When BaCaPd (space group P2_1/m) is calculated with DFT (r2SCAN), the mean Bader charge (Ba) is 0.93 e, the mean Bader charge (Ca) is 1.19 e and the mean Bader charge (Pd) is -2.12 e.